Calculated properties

- KInBi (P4/nmm): r2SCAN+rVV10, from the optical spectrum free-carrier plasma energy 4.04 eV
- Pr2MgSn4 (Pnma), wavelength: 633, thickness: 10: PBEsol, from the optical spectrum free-carrier plasma energy 2.51 eV
- BaSr2BiF4 (P4/mmm): r2SCAN, from the optical spectrum free-carrier plasma energy 3.45 eV
- Li7MgCu4Ge4 (P-43m), wavelength: 633, thickness: 10: PBEsol, from the optical spectrum free-carrier plasma energy 6.09 eV